Computed values

the reaction SiH3* → SiH2* + H* on Co/Si-terminated CoSi2(110) by rev-vdW-DF2 -> r(Si···H) of the scissile bond in the transition structure 2.33 Å, transition-state imaginary-mode wavenumber with immobile slab atoms, sign dropped 436 cm⁻¹, net atomic Bader charges summed over the adsorbate in the transition state 0.02 e, ΔZPE‡ (forward) -0.07 eV
SiH2* → SiH* + H* on the Si-terminated C54-TiSi2(111) surface by rev-vdW-DF2 (remark: the surface itself rearranges) -> r(Si···H) of the scissile bond in the transition structure 1.94 Å, transition-state imaginary-mode wavenumber with immobile slab atoms, sign dropped 465 cm⁻¹, net atomic Bader charges summed over the adsorbate in the transition state -0.49 e, ΔZPE‡ (forward) -0.06 eV
elementary step SiH3Cl* → SiH2Cl* + H* on the Si-terminated (011) surface of IrSi (axes b < a < c) by rev-vdW-DF2 -> r(Si···H) of the scissile bond in the transition structure 1.58 Å, transition-state imaginary-mode wavenumber with immobile slab atoms, sign dropped 55 cm⁻¹, net atomic Bader charges summed over the adsorbate in the transition state 0.01 e, ΔZPE‡ (forward) -0.02 eV
H transfer from adsorbed SiHOH to the Mo/Si-terminated tetragonal MoSi2(110) surface to give SiOH* and H* by rev-vdW-DF2 -> r(Si···H) of the scissile bond in the transition structure 3.05 Å, transition-state imaginary-mode wavenumber with immobile slab atoms, sign dropped 422 cm⁻¹, net atomic Bader charges summed over the adsorbate in the transition state -0.81 e, ΔZPE‡ (forward) -0.04 eV
surface step SiH3OC(CH3)(CHC(CH3)(O))* → SiH2OC(CH3)(CHC(CH3)(O))* + H* on the Mo(321) surface by rev-vdW-DF2 (remark: it probably has a faster way to split) -> r(Si···H) of the scissile bond in the transition structure 1.80 Å, transition-state imaginary-mode wavenumber with immobile slab atoms, sign dropped 283 cm⁻¹, net atomic Bader charges summed over the adsorbate in the transition state -2.07 e, ΔZPE‡ (forward) -0.12 eV
reaction SiH4* + Cl* → SiH3* + HCl* on Ni/Si-terminated NiSi(010) (axes b < a < c) by rev-vdW-DF2 -> r(Si···H) of the scissile bond in the transition structure 2.77 Å, dTS(H-Cl), forming bond 1.36 Å, transition-state imaginary-mode wavenumber with immobile slab atoms, sign dropped 39 cm⁻¹, net atomic Bader charges summed over the adsorbate in the transition state -0.02 e, ΔZPE‡ (forward) -0.06 eV
elementary step Si3H8* → SiH3SiH2SiH2* + H* on the Si-terminated (011) surface of PtSi (axes b < a < c) by rev-vdW-DF2 -> r(Si···H) of the scissile bond in the transition structure 1.73 Å, transition-state imaginary-mode wavenumber with immobile slab atoms, sign dropped 273 cm⁻¹, net atomic Bader charges summed over the adsorbate in the transition state -0.21 e, ΔZPE‡ (forward) -0.04 eV